First-principles data

When Sb-site-doped AlSb (F-43m) with 2.7×10²⁰ Te atoms per cm³ (1.56% of that sublattice) (periodic dopant array, charge state q = 0, cell fixed to the undoped r2SCAN+rVV10 lattice, no SOC) is calculated with r2SCAN (remark: the same calculation in HSE06 missed its lab check), the E_F − E_V is 1.571 eV, the electron effective mass from the plasma frequency is 0.394 mₑ and the unscreened Drude plasma energy is 0.967 eV.
When In_Cd-doped wurtzite CdS (P63mc, 6.25% of Cd sites, 1.2×10²¹ cm⁻³) (periodic dopant array, charge state q = 0, cell fixed to the undoped r2SCAN+rVV10 lattice, no SOC) is calculated with r2SCAN (remark: the same calculation in HSE06 missed its lab check; the Fermi level is uncertain), the E_F − E_V is 2.732 eV and the upward shift of the absorption onset energy is 1.301 eV.
We ran LAK on r2SCAN geometries on B-site-doped BP (F-43m) with 6.7×10²⁰ Si atoms per cm³ (1.56% of that sublattice) (regularly spaced neutral dopants, constrained to the pristine r2SCAN cell, no SO coupling) (remark: the same calculation in HSE06 missed its lab check) and found that its E_F − E_V is 1.901 eV, its electron effective mass from the plasma frequency is 0.383 mₑ and its unscreened Drude plasma energy is 1.55 eV.
We ran r2SCAN on I-doped SnO₂ (P42/mnm, 3.12% of O sites substituted, 1.7×10²¹ cm⁻³) (periodic neutral dopants, r2SCAN lattice of the undoped material, dopant site symmetry m, SOC not included) (remark: the same calculation in HSE06 missed its lab check; the host is distorted throughout the cell; another form is close in energy, and other methods may prefer it; the Fermi level is uncertain) and found that its E_F − E_V is 3.553 eV and its upward shift of the absorption onset energy is 2.003 eV.
We ran r2SCAN on anatase TiO2 (I41/amd) with Ta on 6.25% of the Ti sites (1.8×10²¹ cm⁻³) (periodic array of neutral dopants, at the undoped r2SCAN lattice, no spin-orbit coupling) (remark: the same calculation in HSE06 missed its lab check) and found that its E_F − E_V is 3.147 eV, its electron effective mass from the plasma frequency is 1.10 mₑ and its unscreened Drude plasma energy is 1.51 eV.
We ran HSE06 on r2SCAN geometries on selenium-doped P6₃mc InN with 2.78% substitution on the nitrogen sublattice (8.9×10²⁰ dopant atoms/cm³) (regularly spaced neutral dopants, constrained to the pristine r2SCAN cell, no SO coupling) (remark: this method missed its lab check) and found that its E_F − E_V is 2.194 eV, its upward shift of the absorption onset energy is 1.703 eV, its electron effective mass from the plasma frequency is 0.380 mₑ and its unscreened Drude plasma energy is 1.80 eV.
When chlorine-doped P6₃mc GaN with 1.39% substitution on the nitrogen sublattice (6.1×10²⁰ dopant atoms/cm³) (regularly spaced neutral dopants, constrained to the pristine r2SCAN cell, no SO coupling) is calculated with TASK on r2SCAN geometries (remark: the same calculation in HSE06 missed its lab check), the E_F − E_V is 4.253 eV, the upward shift of the absorption onset energy is 1.462 eV, the electron effective mass from the plasma frequency is 0.449 mₑ and the unscreened Drude plasma energy is 1.94 eV.
We ran TASK on r2SCAN geometries on BAs:Ge (F-43m, [Ge] = 1.1×10²¹ cm⁻³, 3.12% of the B sublattice) (regularly spaced neutral dopants, constrained to the pristine r2SCAN cell, no SO coupling) (remark: the same calculation in HSE06 missed its lab check) and found that its E_F − E_V is 1.770 eV, its electron effective mass from the plasma frequency is 0.359 mₑ and its unscreened Drude plasma energy is 2.09 eV.